| formula | symmetry | method | remark | result |
|---|---|---|---|---|
| Ba2 F1 In1 O3 | P4/nmm, No. 129 | hybrid DFT (HSE06) | - | electronic permittivity 3.43; refractive index 1.85; birefringence 0.041; reflectance below the gap 0.089; electronic polarisability 13.0 Å³ per formula unit |
| CuPt-type InGaP$_{2}$ | - | hybrid DFT (HSE06) | - | electronic permittivity 9.14; refractive index 3.02; birefringence 0.013; reflectance below the gap 0.253; electronic polarisability 16.0 Å³ per formula unit |
| Ca1 O4 V2 | P2$_{1}$/c, No. 14 | hybrid DFT (HSE06) | - | electronic permittivity 4.69; refractive index 2.17; birefringence 0.083; reflectance below the gap 0.136; electronic polarisability 9.76 Å³ per formula unit |
| La2MnVS6 | P21/c | hybrid DFT (HSE06) | - | electronic permittivity 10.5; refractive index 3.24; birefringence 0.550; reflectance below the gap 0.279; electronic polarisability 38.2 Å³ per formula unit |
| Ba1 O4 Sr3 | Pm$\bar{3}$m, No. 221 | DFT (r2SCAN) | - | electronic permittivity 3.62; ionic permittivity 26.9; refractive index 1.90; birefringence 0.000; reflectance below the gap 0.097; electronic polarisability 16.3 Å³ per formula unit |
| RbGaCl$_{4}$ (rubidium tetrachlorogallate) | Pnma, No. 62 | r2SCAN and r2SCAN+rVV10 | has imaginary modes | electronic permittivity 2.56; refractive index 1.60; birefringence 0.007; reflectance below the gap 0.053; electronic polarisability 14.4 Å³ per formula unit; highest polar longitudinal frequency 410 cm-1 |
| La2 N2 Te1 | C2/c, No. 15 | hybrid DFT (HSE06) | - | electronic permittivity 8.75; refractive index 2.96; birefringence 0.136; reflectance below the gap 0.245; electronic polarisability 19.0 Å³ per formula unit |
| Mg1 Se2 Zn1 | Pmn2$_{1}$, No. 31 | hybrid DFT (HSE06) | - | electronic permittivity 5.06; refractive index 2.25; birefringence 0.019; reflectance below the gap 0.148; electronic polarisability 13.3 Å³ per formula unit |